Computed values

| formula | symmetry | method | remark | me* [m_e] |
|---|---|---|---|---|
| orthorhombic ordered SnCl1.5Br0.5 | Cmcm | LDA | doubtful | 0.93 |
| ScY2AlO6 | C2/m | r2SCAN+D3(BJ)-ATM | - | 0.98 |
| tetragonal Cd2ZnSeTe2 | I-4m2 | PBEsol | - | 0.06 |
| orthorhombic ZrGe2C3 | Imm2 | r2SCAN | - | 0.35 |
| triclinic Cs3LuBrCl5 | P1 | HSE06 | - | 0.43 |
| monoclinic Li2CdSiSe2STe | Cm | PBEsol | - | 0.19 |
| orthorhombic CsAlSeS | Ama2 | PBEsol | - | 0.34 |
| CuMn2InS4 | I-42m | PBEsol | doubtful | 0.99 |
| rhombohedral SnZnTe2 | R3m | HSE06 | - | 0.26 |
| monoclinic MgGeAs2O8 | C2/m | r2SCAN | - | 0.40 |
| rhombohedral CdBi2PbO6 | R3 | LDA | - | 2.06 |
| monoclinic SnGe2Se6 | C2/c | AM05 | - | 0.26 |
| trigonal B3GaN4 | P3m1 | PBEsol | doubtful | 1.36 |
| rhombohedral ordered Cd0.5Hg0.25Zn0.25S | R3m | PBEsol | - | 0.08 |
| rhombohedral ZnHfO3 | R3c | mTASK | - | 0.44 |
| monoclinic Zn3Zr2TiN6 | C2/m | r2SCAN | doubtful | 0.90 |
| MgIn2S4 | P-42m | BLYP | - | 0.21 |
| hexagonal LiBeAs | P6_3mc | LDA | - | 0.34 |
| MgCd3SeTe3 | Pm | r2SCAN | - | 0.13 |
| half-Heusler TiIrSb | - | WC | - | 0.63 |
| rhombohedral Mg2TiSnO6 | R3 | r2SCAN+D3(BJ) | doubtful | 1.22 |
| monoclinic ordered Mg0.4Cd0.6Se0.6S0.4 | Cm | SCAN+rVV10 | - | 0.17 |
| monoclinic HgMgZnS2Se | Pm | r2SCAN | - | 0.13 |
| rhombohedral SrAl2SnO6 | R-3 | PBEsol | - | 0.41 |